First-principles data

## molybdenum in Im3̄m, No. 229, Cu-S complex formed by replacing two Mo atoms with one Cu and one S, 108-atom host supercell
DFT (r2SCAN) results
Cu-S distance (in the most stable configuration found): 3.06 Å